Calculations on Ga2AlNP2 in Imm2 (at 8 GPa) with DFT (PBEsol) yield a lowest optical phonon at the zone centre (negative if imaginary) of 80.61 cm⁻¹, a mean lattice thermal conductivity at 300 K of 33.78 W/(m K) and a mean lattice thermal conductivity at 300 K with a single isotope of each element of 34.65 W/(m K). Calculations on Cu6SnWSe4S4 in Imm2 with r2SCAN meta-GGA yield a lowest optical phonon at the zone centre (negative if imaginary) of 48.59 cm⁻¹. Calculations on the Hf-Ti-Li compound HfTi2Li3 in P4/mmm, no. 123 with r2SCAN meta-GGA yield a lowest optical phonon at the zone centre (negative if imaginary) of 81.06 cm⁻¹. Calculations on CuBSSe in Cc with r2SCAN meta-GGA yield a lowest optical phonon at the zone centre (negative if imaginary) of 89.62 cm⁻¹, a mean electronic relative permittivity of 8.358 and a long-wavelength refractive index (mean over directions) of 2.891. Calculations on ordered SrTa0.5Nb0.5F7 in Pm, no. 6 with DFT (PBEsol) yield a lowest optical phonon at the zone centre (negative if imaginary) of 52.00 cm⁻¹, a mean electronic relative permittivity of 2.559 and a long-wavelength refractive index (mean over directions) of 1.600. With r2SCAN meta-GGA, we obtain for moganite (SiO2) ((010) in-plane biaxial strain of +1.5%, no out-of-plane cell relaxation) a lowest optical phonon at the zone centre (negative if imaginary) of 57.53 cm⁻¹, a mean electronic relative permittivity of 2.339 and a long-wavelength refractive index (mean over directions) of 1.529. In experiments on unstrained SiO2 (amorphous, vitreous silica), the refractive index is 1.45. In experiments on unstrained SiO2 (phase not stated), the electronic permittivity is 2.3 (from n squared). Calculations on BaAs (barium arsenide) in P-6m2, no. 187 with SG4 yield a lowest optical phonon at the zone centre (negative if imaginary) of 81.87 cm⁻¹. Calculations on AuCuGa2O4 in P-6m2 (at 4 GPa) with PET-OMAD-S (machine-learned potential) yield a lowest optical phonon at the zone centre (negative if imaginary) of 47.02 cm⁻¹. Calculations on the Ir-Cu-Al compound Ir3CuAl4 in P4/mmm, no. 123 with DFT (PBEsol) yield a lowest optical phonon at the zone centre (negative if imaginary) of 81.72 cm⁻¹, a resistivity from phonons at 300 K (in the basal plane) of 11.56 μΩ cm, a resistivity from phonons at 300 K (along c) of 21.94 μΩ cm, an electron-phonon coupling constant λ of 0.314 and an electrons' mean free path at 300 K of 12.20 nm. With r2SCAN meta-GGA, we obtain for Ti4C5 (titanium carbide) in I4/m, no. 87 (with the lattice vectors of Ti4N5) a lowest optical phonon at the zone centre (negative if imaginary) of 256.6 cm⁻¹. With SevenNet-0 (machine-learned potential), we obtain for AgAl2O3I in Cm (remark: doubtful: it relaxed to a cell whose proportions differ from the given one's by over 8%) a lowest optical phonon at the zone centre (negative if imaginary) of 21.49 cm⁻¹. Calculations on Ta3AlC2 MAX phase (at p = 4 GPa) with r2SCAN meta-GGA yield a lowest optical phonon at the zone centre (negative if imaginary) of 51.77 cm⁻¹. Calculations on Hf2In2N (hafnium indium nitride) in R-3m, no. 166 (with the lattice vectors of Ti2In2N) with DFT (PBEsol) yield a lowest optical phonon at the zone centre (negative if imaginary) of 55.60 cm⁻¹. Calculations on ordered BeZn0.5Cd0.5Te2 in Pc, no. 7 with r2SCAN meta-GGA yield a lowest optical phonon at the zone centre (negative if imaginary) of 42.98 cm⁻¹. Calculations on ordered W0.75Mo0.25STe in P3m1, no. 156 (ε_biax = -3% in the (0001) plane) with PET-OMAD-S+D3(BJ) (machine-learned potential) yield a lowest optical phonon at the zone centre (negative if imaginary) of 20.92 cm⁻¹. With HSE06 hybrid DFT, we obtain for TiAl3-type Pd3In (uniaxial strain ∥ [110]: +2.25%, transverse dimensions constant) a lowest optical phonon at the zone centre (negative if imaginary) of 125.6 cm⁻¹.